{"compound": "Mn2CrTe6", "space_group": "P-31m", "method": "r2SCAN+rVV10", "DOS at the Fermi level (SOC included) [per eV per atom]": 0.23}
{"compound": "HfTi3As4", "space_group": "P3m1", "method": "r2SCAN", "DOS at the Fermi level (SOC included) [per eV per atom]": 0.43}
{"compound": "BaPd2BiSb", "space_group": "P2_1/m", "method": "r2SCAN+rVV10", "DOS at the Fermi level (SOC included) [per eV per atom]": 0.48}
{"compound": "Ba4LaTa10O30", "space_group": "Imm2", "method": "r2SCAN", "DOS at the Fermi level (SOC included) [per eV per atom]": 0.10}
{"compound": "Ba6Au3Ge", "space_group": "P21/m", "method": "r2SCAN", "DOS at the Fermi level (SOC included) [per eV per atom]": 0.69}
{"compound": "VPd2Au2", "space_group": "I4/mmm", "method": "r2SCAN", "DOS at the Fermi level (SOC included) [per eV per atom]": 0.72}
{"compound": "VW2Mo", "space_group": "F-43m", "method": "r2SCAN", "DOS at the Fermi level (SOC included) [per eV per atom]": 0.44}
{"compound": "BaAgGaSn2", "space_group": "I-4m2", "method": "r2SCAN", "DOS at the Fermi level (SOC included) [per eV per atom]": 0.25}
{"compound": "Ta6WFe", "space_group": "I4/mmm", "method": "r2SCAN", "DOS at the Fermi level (SOC included) [per eV per atom]": 0.73, "cohesive energy per atom with spin-orbit coupling (SOC) [eV/atom]": 7.18}
{"compound": "CaTiVIr2", "space_group": "I-4m2", "method": "r2SCAN", "DOS at the Fermi level (SOC included) [per eV per atom]": 0.72, "cohesive energy per atom with spin-orbit coupling (SOC) [eV/atom]": 5.47}
{"compound": "SrPtAl2Ge", "space_group": "I4mm", "method": "r2SCAN", "DOS at the Fermi level (SOC included) [per eV per atom]": 0.29}
{"compound": "RhSnSb", "space_group": "P2_1/c", "method": "r2SCAN", "DOS at the Fermi level (SOC included) [per eV per atom]": 0.47}